DFT results

When subsurface oxygen occupying an interstitial position in Sc-terminated ScSi(010) (axes c < a < b, the most weakly bound atom of an adsorbed layer of 10.3 O atoms/nm² (6 per cell), with the others left on the surface, most stable site 2.15 to 4.3 Å deep) is calculated with rev-vdW-DF2 (remark: a whole plane shifted sideways, so it may depend on the slab's size), the maximum displacement d_max of any host atom in response to all O in the supercell is 0.95 Å and the O-induced host strain energy (supercell total for all O atoms) is 3.29 eV.

When the Au_Si-Te_Si complex in elemental silicon (charge 0, spin 1/2, about Cs symmetry, nucleus: Si with 4 Si at 2.32 to 2.36 Å, 3.84 Å from the atom with the most spin, mean of 2 alike) is calculated with DD-PBE0 on HSE06 geometries (remark: the isotropic part lacks core polarization), the A_iso(²⁹Si) is -18.3 MHz and the anisotropic ²⁹Si hyperfine constant b (A∥ = a + 2b) is -2.64 MHz.

When an O atom (neighbours In at 2.09 Å (which has 5 O), In at 2.10 Å (5 O), In at 2.13 Å (5 O), In at 2.26 Å (5 O); 2.72 Å from the defect) at an O vacancy (charge 0; the missing O was bonded to 3 In and 2 Zn; nearest metals In at 1.5 Å, In at 2.3 Å, In at 2.4 Å, Zn at 2.4 Å and Zn at 2.5 Å) in amorphous In-Ga-Zn-O (In:Ga:Zn = 4:1:1) is calculated with LAK ΔSCF on r2SCAN geometries (remark: not checked against measurements; a learned potential made the glass), the ΔEB(O 1s) with respect to the pristine-film O average is 0.54 eV.

When the Be_Ga-F_O complex in beta-gallia (charge +1, spin 1/2, on the Ga site with 4 O at a mean 1.84 Å and the O site with 3 Ga at a mean 1.91 Å, about C1 symmetry, nucleus: Ga with 6 O at 1.91 to 2.13 Å, 2.13 Å from the atom with the most spin) is calculated with r2SCAN on HSE06 geometries (remark: the isotropic part lacks core polarization; in a test radical the isotropic part was over 25% off the all-electron value), the Fermi contact term for ⁶⁹Ga is -34.7 MHz and the axial hyperfine coupling constant b of ⁶⁹Ga (with A∥ = a + 2b) is -0.64 MHz.

When a single O adatom on the Rh(110) surface is calculated with DFT (PBEsol) (remark: not checked against measurements), the ΔE_ads from the free atom (negative = exothermic) is -5.736 eV.

When an O vacancy–H complex in the interface region of Al2O3 on the In-terminated (001) surface of InP (0.1 Å into the amorphous Al2O3 from interface 1, the upper cation-terminated (001) face of InP against Al2O3) is calculated with HISS (remark: one site in one model; includes a wider rearrangement of the stack; not checked against measurements), the binding energy with respect to atomic H (positive = exothermic binding), q = +1 → +1 is 3.63 eV, the binding energy with respect to atomic H (positive = exothermic binding), q = 0 → 0 is 2.39 eV, the binding energy with respect to atomic H (positive = exothermic binding), q = -1 → -1 is 2.46 eV and the H removal energy referenced to the free atom at EF = Ev + Eg of InP (positive if bound) is 2.39 eV.

We ran RPBE//rev-vdW-DF2 on adsorbed HCO on Ru(0001) with preadsorbed Cl at 5.9 atoms/nm² (periodic surface cell of 1.02 square nanometres) (remark: the same calculation in rev-vdW-DF2 missed its lab check on clean surfaces; an adsorbed state may be short-lived) and found that its weakening of adsorption relative to the clean surface (positive if weaker) is 0.27 eV.

When an O vacancy with added H near the interface of amorphous ZrO2 on amorphous Al2O3 (1.9 Å into the amorphous Al2O3 from interface 1) is calculated with DFT (r2SCAN) (remark: one site in one model; a lower structure may be missing; the passivant doesn't stay bonded at the defect; includes a wider rearrangement of the stack; not checked against measurements), the energy of reaction for passivation, atoms referenced to H2 molecules, Fermi energy at midgap of a-ZrO2 (negative = exothermic) is -0.04 eV.

When fluorinated anatase TiO2(101), with 5.2 terminal F and 5.2 bridging F per nm², after adsorbing 6.9 HF per nm² (in-plane supercell area: 1.16 nm2) is calculated with r2SCAN+rVV10 (remark: a rebuilt layer, which a real surface needn't reach; from a provisional projection), the pre-modification mean ICOHP of intact back-bonds to F and O at surface Ti sites that receive 1 added F is -4.16 eV and the mean back-bond ICOHP after the modification step for surface titanium bearing 1 added F (intact bonds to fluorine and oxygen only) is -4.43 eV.

We ran RPBE//rev-vdW-DF2 on the reaction CH3* → CH2* + H* on Al-terminated γ-TiAl(110) precovered with 10.2 CH3 per nm² (periodic surface cell of 1.37 square nanometres) (remark: not checked against measurements; the surface itself rearranges; the layer rearranges into a lower form than its reference; the layer has a lower arrangement that the search missed; may include a further rebuilding of the surface) and found that its energy change of the surface reaction, each species adsorbed on its own is -0.74 eV.

When Rh_Hf in ferroelectric orthorhombic hafnium dioxide (chemical potentials referenced to the elemental phases) is calculated with hybrid DFT (HSE06) (remark: a hybrid suits this metal reservoir poorly; not checked against measurements), the defect formation energy of the +3 charge state for EF at the valence band edge is 7.29 eV, the defect formation energy of the +1 charge state for EF at the valence band edge is 8.82 eV, the defect formation energy of the 0 charge state for EF at the valence band edge is 9.89 eV, the defect formation energy of the -1 charge state for EF at the valence band edge is 11.82 eV, the defect formation energy of the -2 charge state for EF at the valence band edge is 15.48 eV and the defect formation energy of the -3 charge state for EF at the valence band edge is 19.86 eV.

When amorphous In-Zn oxide (In:Zn = 5:1) (defect-free) is calculated with LAK ΔSCF on r2SCAN geometries (remark: such values missed their lab check; a learned potential made the glass), the change in the average core-level binding-energy difference O 1s minus Zn 2p from crystalline ZnO, maximum among 7 quenched samples is -0.35 eV and the sample-to-sample variation (1σ) of the shift in the average O 1s minus Zn 2p binding-energy separation for 7 quenched samples is 0.08 eV.

When a single Al adatom on the Ir(110) surface is calculated with r2SCAN+rVV10 (remark: this method missed its lab check on metal adatoms; the program warned about an electronic state; the slab's magnetism may be an artefact), the ΔE_ads from the free atom (negative = exothermic) is -5.774 eV.

We ran rev-vdW-DF2 on the reaction TiCpCl3* → TiCpCl2* + Cl* on Si-terminated C54-TiSi2(111) precovered with 7.3 CH3 per nm² (1.36 nm² cell) (remark: this method missed its lab check on clean surfaces' barriers; the barrier may be too high, as the path starts above the reactants' lowest state; the surface itself rearranges; counts from the reactant's rearranged layer; the top may be too high, as its layer is in a higher form than the reactant's; may include a further rebuilding of the surface) and found that its ETS − E(gas-phase reactant) is 0.55 eV.

When an O atom (bonded to 2 Ga and 1 Zn; 3.31 Å from the defect) at an O vacancy (charge 0; the missing O was bonded to 1 Ga and 3 Zn; nearest metals Zn at 1.5 Å, Ga at 2.2 Å, Zn at 2.4 Å, Zn at 2.6 Å and Ga at 3.1 Å) in amorphous In-Ga-Zn oxide (In:Ga:Zn = 1:3:6) is calculated with HSE06 on r2SCAN geometries (remark: such values missed their lab check; a learned potential made the glass; it may ionize in a larger cell), the C_Q(¹⁷O) is 3.07 MHz.

When an In atom (bonded to 5 O; 3.55 Å from the defect) at interstitial H (charge -1; as H on metal; nearest metals Zn at 1.6 Å, Zn at 1.7 Å, In at 3.1 Å, In at 3.4 Å and Zn at 3.4 Å) in amorphous In-Ga-Zn oxide (In:Ga:Zn = 5:1:6) is calculated with DFT (r2SCAN) (remark: not checked against measurements; a learned potential made the glass; usually not the lowest form at this charge; includes a lasting rearrangement of the glass; without the cell's charged background, about 0.2 eV higher per unit of positive charge; with the core hole its sign may differ), the In 1s binding energy shift in the initial-state approximation, relative to the In mean in the pristine film is 0.11 eV and the initial-state In 1s core-level shift (CLS) from the same atom's binding energy in the pristine structure is -0.23 eV.

We ran LAK on r2SCAN geometries on an O atom (bonded to 1 In, 1 Ga and 2 Zn; to 2 In, 1 Ga and 1 Zn without the defect; 3.65 Å from the defect) at an O vacancy (charge +2; the missing O was bonded to 2 In and 1 Ga; nearest metals In at 2.0 Å, Ga at 2.1 Å, Ga at 2.5 Å, In at 2.7 Å and Ga at 3.3 Å) in melt-quenched amorphous InGaZnO4 (quench rate 3 K/ps) (remark: such values missed their lab check; a learned potential made the glass) and found that its C_Q(¹⁷O) is 3.18 MHz.

We ran LAK on r2SCAN geometries on In2O3 (Ia-3) with Hf on 1.56% of the In sites (4.8×10²⁰ cm⁻³) (periodic array of neutral dopants, site beside 6 O, at the undoped r2SCAN lattice, site symmetry 2, no spin-orbit coupling) (remark: not checked against measurements; another form is close in energy, and other methods may prefer it) and found that its impurity scattering potential for electrons (rms matrix element times cell volume) at q = 0.54 Å⁻¹ and 0.99 eV from the conduction band edge is 44 eV Å³.

When Mg on Al's site next to a vacancy of O in θ-Al2O3 in C2/m (charge 0, spin 1/2, on the O site with 3 Al at a mean 1.83 Å and the Al site with 6 O at a mean 1.93 Å, about C1 symmetry, nucleus: O with 3 Al at 1.77 to 1.85 Å, 3.42 Å from the atom with the most spin) is calculated with hybrid DFT (HSE06) (remark: this charge is never the stable one), the ¹⁷O A-tensor eigenvalue of smallest magnitude is -14.0 MHz, the ¹⁷O A-tensor eigenvalue of intermediate magnitude is -14.0 MHz, the largest-magnitude principal value of the ¹⁷O hyperfine tensor is -22.3 MHz and the core-polarization contribution to the ¹⁷O isotropic hyperfine coupling constant is 1.82 MHz.

We ran HSE06//r2SCAN+rVV10 on the reaction HF(g) → HF(surface, split or whole) on 4H-SiC(000-1) surface with every top C atom bearing one H, once 3.1 HF/nm² have been adsorbed (in-plane supercell area: 0.98 nm2) (remark: r2SCAN+rVV10 missed its lab check on metals; a rebuilt layer, which a real surface needn't reach; on the hexagonally stacked one of this polytype's two terraces) and found that its ΔEr averaged over coverage from 0 to this value is -1.09 eV and its incremental reaction energy, averaged from 2.0 per nm² up to this coverage is -1.98 eV.

We ran r2SCAN+rVV10 on a surface Cu atom (bonded to O, and to N of the adsorbate; 0.3 Å below the adsorbate-free surface's top heavy atom) beside intact adsorbed SiMe2(NMe2)2 on bare (111) face of Cu2O (adsorption density 0.81 nm⁻²) (remark: another termination may be more stable; the surface is metastable, as it has a lower form) and found that its Cu-O bond distance is 1.88 Å and its substrate–adsorbate bond distance d(Cu–N) is 1.97 Å.

We ran PBEsol ΔSCF on r2SCAN geometries on an O atom (bonded to 1 Si at 1.58 Å and 1 La at 2.25 Å with an angle of 110°; bonded to the added La; 3.5 Å into the amorphous SiO2 from the electrode's outer plane) at La on Si's site (2.8 Å into the amorphous SiO2 from the electrode's outer plane) in a stack of Ru(0001)/a-SiO2/Ru(0001) stack with 1.1 extra O atoms per nm² (remark: atoms' shifts narrowly missed their lab check; one small model of the interface; the shift's zero is unsure by a few tenths of an eV) and found that its O 1s core-level shift relative to the mean binding energy 3 to 5.5 Å from the metal in defect-free amorphous SiO2 is -2.00 eV, its initial-state O 1s binding-energy shift with respect to the mean peak position 3–5.5 Å from the metal in amorphous SiO2 without the defect is -1.51 eV and its core-hole screening contribution to the O 1s binding energy shift, referenced to the average over sites 3–5.5 Å from the metal in defect-free a-SiO2 is -0.49 eV.

When a Zn atom (bonded to 4 O at 1.92 to 1.96 Å) in amorphous In-Ga-Zn-O (In:Ga:Zn = 3:2:1) (undefected host, quenched structure no. 7) is calculated with LAK on r2SCAN geometries (remark: such values missed their lab check; a learned potential made the glass), the ⁶⁷Zn NQCC (C_Q) is 7.8 MHz.

When the aqueous conversion of [Rh(C3H2O4)(H2O)4]⁺ (octahedral, singlet, ligand bound by 2 carboxyl O) to [Rh(C3H3O4)(OH)(H2O)4]⁺ (octahedral, singlet, ligand bound by 1 carboxyl O, protonated at carboxyl O) (balanced by liquid water; ligand, in any protonation state: malonate) is calculated with r2SCAN-D4/SMD//B3LYP-D4 with no outer waters (remark: not checked against measurements), the standard Gibbs free energy change at 25 °C is 22.5 kJ/mol.